[r²SCAN+rVV10] rhombohedral GeSe [R3m, #160]: m_e* = 0.24 mₑ
[hybrid DFT (HSE06)] Cu3TaTe2S2 [Cmm2]: theoretical energy band gap = 1.94 eV